DFT results

a fit to the RPA's screening (on r²SCAN's bands) predicts that trigonal Nb$_{2}$SrBa$_{3}$O$_{9}$ (space group P$\bar{3}$m1) has a screening parameter of 1.38 Å⁻¹.
a fit to the RPA's screening (on r²SCAN's bands) predicts that trigonal ordered Mg$_{0.2}$Zn$_{0.8}$O (space group P3m1) has a screening parameter of 1.36 Å⁻¹.